Simulation summary

TiCr5Ga2 (space group P-4m2, No. 115), +3% [100] uniaxial strain by DFT-PBEsol → density of states within about 0.2 eV of the Fermi level 0.778 states/eV per atom, energy relative to the unstrained cell 9.707 meV/atom, uniaxial stress, positive in tension 8.568 GPa
Zr2PdMn3Al2 (space group P3m1, No. 156), biaxially strained by +1.6% in the (10-10) plane, cell otherwise fixed by DFT-r2SCAN → density of states within about 0.2 eV of the Fermi level 0.431 states/eV per atom, spin polarisation near the Fermi level -27.60 %, largest spin moment on one atom 3.978 μB
ZnGaSnBi3 (space group Imm2, No. 44), lattice parameters set to ZnGaSnSb3 values by DFT-HSE06 → density of states within about 0.2 eV of the Fermi level 0.043 states/eV per atom
Rh2NiCuAl4 (space group Amm2, No. 38), external pressure of 10 GPa by DFT-PBEsol → density of states within about 0.2 eV of the Fermi level 0.364 states/eV per atom
Zr3TiAs4 (space group P3m1, No. 156), external pressure of 7.5 GPa by DFT (LDA) → density of states within about 0.2 eV of the Fermi level 0.330 states/eV per atom
NbNi3 (space group Pmmn) by DFT-PBEsol → density of states within about 0.2 eV of the Fermi level 0.649 states/eV per atom, shear modulus (Hill average) 87.63 GPa, Young's modulus (Hill average) 233.9 GPa, Poisson's ratio (Hill average) 0.334, longitudinal speed of sound in a polycrystal 6.126 km/s, transverse speed of sound in a polycrystal 3.056 km/s
Ca2Pt2Al (space group Immm, No. 71) by DFT-PBEsol → density of states within about 0.2 eV of the Fermi level 0.429 states/eV per atom
Nb4V2Mo3 (space group P-3m1) by DFT-PBEsol → density of states within about 0.2 eV of the Fermi level 1.001 states/eV per atom
Pd3TeSe5 (space group R3, No. 146) by LAK → density of states within about 0.2 eV of the Fermi level 0.383 states/eV per atom
NbO (space group Pm-3m, No. 221) by DFT-PBEsol → density of states within about 0.2 eV of the Fermi level 0.373 states/eV per atom
Nb3Co2NiSi3 (space group P3m1), +2% uniaxial strain along [0001] by DFT-PBEsol → density of states within about 0.2 eV of the Fermi level 0.429 states/eV per atom, energy relative to the unstrained cell 2.754 meV/atom, uniaxial stress, positive in tension 3.392 GPa
In2BiSb (space group P2_1/m, No. 11), biaxially strained by +1.5% in the (100) plane, cell otherwise fixed by DFT-r2SCAN (remark: doubtful: it relaxed to a cell whose proportions differ from the given one's by over 8%) → density of states within about 0.2 eV of the Fermi level 0.313 states/eV per atom, energy relative to the unstrained cell 3.564 meV/atom, mean in-plane stress, positive in tension 1.110 GPa
MoReS4, 2D form, strained +1.5% along both in-plane axes by optB88-vdW → density of states within about 0.2 eV of the Fermi level 0.606 states/eV per atom, energy relative to the unstrained cell 4.025 meV/atom, mean in-plane stress, positive in tension 1.176 N/m
Li2RhGa (space group F-43m, No. 216), under biaxial strain of +2.4% in the (001) plane by DFT-HSE06 → density of states within about 0.2 eV of the Fermi level 0.269 states/eV per atom, mean Fermi velocity 9.393 10⁵ m/s, mean in-plane stress, positive in tension 1.931 GPa
Nb4InGaC2 (space group P-6m2, No. 187) by DFT-PBEsol → density of states within about 0.2 eV of the Fermi level 0.431 states/eV per atom
In3Al2P5 (space group C2/m, No. 12), biaxially strained by +2.4% in the (001) plane, cell otherwise fixed by DFT (LDA) → density of states within about 0.2 eV of the Fermi level 0.496 states/eV per atom
Mg6Pd2AlGa (space group Pmm2, No. 25), +0.5% [010] uniaxial strain by DFT-r2SCAN → density of states within about 0.2 eV of the Fermi level 0.343 states/eV per atom, uniaxial stress, positive in tension 0.396 GPa
Nb2VSi2 (space group P4/mbm, No. 127) by BLYP → density of states within about 0.2 eV of the Fermi level 0.778 states/eV per atom
Ni2Ge3 (space group C2/c, No. 15) by mBEEF → density of states within about 0.2 eV of the Fermi level 0.353 states/eV per atom
TiPd (space group P4/mmm, No. 123) by SCAN → density of states within about 0.2 eV of the Fermi level 1.223 states/eV per atom, mean Fermi velocity 3.659 10⁵ m/s
YHf2Al4 (space group I4/mmm, No. 139), under biaxial strain of +0.8% in the (001) plane by DFT-HSE06 → density of states within about 0.2 eV of the Fermi level 0.529 states/eV per atom
Ta2HfS2Se4 (space group P3m1), at 1 GPa by r²SCAN+D3(BJ) → density of states within about 0.2 eV of the Fermi level 0.553 states/eV per atom
ScGeSbSe4 (space group R3m, No. 160), under biaxial strain of +1.6% in the (0001) plane by DFT (LDA) → density of states within about 0.2 eV of the Fermi level 0.072 states/eV per atom, energy relative to the unstrained cell 3.538 meV/atom, mean in-plane stress, positive in tension 1.580 GPa
LuNiGa5 (space group P4/mmm) by WC → density of states within about 0.2 eV of the Fermi level 0.370 states/eV per atom